Simulation summary

Formula & System & Functional & Remark & Net s spin on the atom (in its PAW sphere) [electrons] & Net p spin on the atom (in its PAW sphere) [electrons] & Net d spin on the atom (in its PAW sphere) [electrons] \\
\hline
amorphous InGaZnO4 & Zn atom (neighbours O at 1.96, 2.01, 2.04 and 2.21 Å; H at 1.66 Å; nearest metal Ga at 2.91 Å; 1.66 Å from the defect) at interstitial H (charge 0; as H on metal; nearest metals Zn at 1.7 Å, Ga at 2.4 Å, In at 2.7 Å, Zn at 2.8 Å and Ga at 2.9 Å) & HSE06 on r2SCAN geometries & a learned potential made the glass; the structure isn't a minimum in HSE06; this form is never the stable one in HSE06 & 0.005 & 0.019 & 0.074 \\